Calculated properties

crystal & symmetry & method & enthalpy of formation [eV per atom] \\
\hline
rhombohedral Sn4Bi2P (tin bismuth phosphide) & R-3m & DFT-r2SCAN & 0.11 \\
tetragonal intermetallic CaPd12Sn3 & P4/mmm & MACE-MPA-0 (machine-learned potential) & -0.51 \\
hexagonal CoMoP2 (cobalt molybdenum phosphide) & P63/mmc & PET-OMat-S (machine-learned potential) & -0.62 \\
monoclinic As2OSeS & C2/m & r²SCAN+D3(BJ) & -0.47 \\